Ba1 F1 Sb1 Zn1 (P4/nmm)
functional: r²SCAN
K0: 47 GPa